First-principles data

Formula, Symmetry, Theory, Width of the hyperbolic frequency range [eV], ⟨ε2^inter⟩ (800–2500 nm)
Y₂Cu₄AgGa₃, P4̄m2, r2SCAN, 0.00, 38
AgSc₆S₄, Cmcm, r2SCAN, 0.00, 31
CaY₄Ag₅, P4/mmm, r2SCAN, 0.00, 29
LaCu2Ga3, P6/mmm, r2SCAN, 0.00, 29
Pd₅AuSb, P4/mmm, r2SCAN, 0.00, 25
PdCu₂Zn, I4̄m2, r2SCAN, 0.00, 17
Y₆Ni₂Ru, Immm, r2SCAN, 0.00, 33
Y5SiTe5, C2/m, r2SCAN+rVV10, 0.04, 2.4
Ca₂Ir₃ZnAl₄, P4̄m2, r2SCAN, 0.00, 49
Sr₃Ga₄Al₂, P6̄m2, r2SCAN, 0.00, 17
La2Pd4GaGe3, P-4m2, r2SCAN, 0.00, 35
Zr₃Ru₂Au, P4/mmm, r2SCAN, 0.00, 38
FeCo₇, P4/mmm, r2SCAN, 0.00, 27
PdPtGa, Pnma, r2SCAN, 0.00, 36
SrLa₂In₆, P6/mmm, r2SCAN, 0.00, 29
Y2Rh4Ga3Al, P-4m2, r2SCAN, 0.00, 39
La2Ni4Ga3Ge, P-4m2, r2SCAN, 0.00, 42
ScW6Mo5, Immm, r2SCAN, 0.00, 46
Ta₅Co, Cmmm, r2SCAN, 0.00, 45
Y5Pd4Cu, P4/mmm, r2SCAN, 0.00, 13
Sc₅Pd₂, Cccm, r2SCAN, 0.00, 32
SrZn₂Ge₂, I4/mmm, r2SCAN, 0.00, 20
SrRh4Sn2, P42/mnm, r2SCAN, 0.00, 36
Fe₇Co, Immm, r2SCAN, 0.00, 19
Co₂NiZn, P4mm, r2SCAN, 0.00, 68
Np₂Co₂In, P4/mbm, r2SCAN, 0.00, 49
Sr2Pd3Si5, Ibam, r2SCAN, 0.00, 38
tin ditelluride, P2₁/m, r2SCAN+rVV10, 0.00, 44
ScW₄Mo₅, P4/mmm, r2SCAN, 0.00, 75
Sr3Ni4Cu2P6, Immm, r2SCAN, 0.00, 27
Ba2Ag6ZnGa, R-3m, r2SCAN, 0.00, 35
CaY₂AgAu₂Al₃, Amm2, r2SCAN, 0.00, 30